{"compound": "(110) MgIrZn surface", "space_group": "I4mm, no. 107", "system": "film 4.4 angstroms in thickness", "method": "HSE06", "calculated band gap [eV]": 0.00}
{"compound": "PdGeBi", "space_group": "C2/m, no. 12", "method": "r2SCAN", "density of states within about 0.2 eV of the Fermi level [states/eV per atom]": 0.341}
{"compound": "pyrite-type PbO2", "system": "Ru_Pb, 1 out of 8", "method": "mBEEF", "remark": "doubtful: the moment doesn't fit the electron count, so bands are partly filled on this k-mesh", "net spin moment of the cell [μB]": 2.468, "largest spin moment on one atom [μB]": 1.737}
{"compound": "Mg4Sn3", "space_group": "Immm", "system": "(001) surface, 11.3 Å film", "method": "HSE06", "remark": "doubtful: it includes the strain energy of another functional's geometry", "surface energy [J/m2]": 0.71}
{"compound": "Ca2ZnO3", "space_group": "Cmc21, no. 36", "system": "Br_O (4-fold site), 1 out of 24", "method": "r2SCAN", "lattice constant a [Å]": 11.34, "lattice constant b [Å]": 6.625, "lattice constant c [Å]": 4.832, "mean distance from the doped site to its 4 nearest neighbours [Å]": 2.627, "change in volume per atom [%]": 3.081}
{"compound": "RhPt2ZnO6", "space_group": "Cmmm", "system": "Se substituting for O (4-fold site), 1 in 18", "method": "HSE06", "density of states within about 0.4 eV of the Fermi level [states/eV per atom]": 0.009, "net spin moment of the cell [μB]": 1, "largest spin moment on one atom [μB]": 0.698}
{"compound": "(110) LaYRuCu surface", "space_group": "F-43m, no. 216", "system": "film 7.3 angstroms in thickness", "method": "r2SCAN+SOC", "remark": "doubtful: it includes the strain energy of another functional's geometry", "surface energy [J/m2]": 1.08}
{"compound": "GaS", "space_group": "Cm", "method": "rVV10", "shear modulus (Hill average) [GPa]": 20.93, "Young's modulus (Hill average) [GPa]": 52.48, "Poisson's ratio (Hill average)": 0.254}
{"compound": "CrPO5", "space_group": "P4/n, no. 85", "method": "HISS", "electron effective mass [m_e]": 2.47}
{"compound": "SrCa2Cu2", "space_group": "P4/mbm, no. 127", "system": "Na_Sr, 1 out of 6", "method": "r2SCAN", "lattice constant a [Å]": 7.924, "lattice constant c [Å]": 4.382, "mean distance from the doped site to its 4 nearest neighbours [Å]": 3.244, "change in volume per atom [%]": -1.603}
{"compound": "Au2Cu2SnSb", "space_group": "I4mm", "system": "neutral Au vacancy (next to 1 Au, 4 Cu, 4 Sb and 1 Sn), 30-atom cell", "method": "r2SCAN", "mean outward shift of the defect site's first shell of neighbours [Å]": -0.096, "largest shift of a host atom [Å]": 0.208}
{"compound": "(100) Y3Ir surface", "space_group": "Pnma, no. 62", "system": "film 3.6 angstroms in thickness", "method": "LDA", "work function [eV]": 2.31}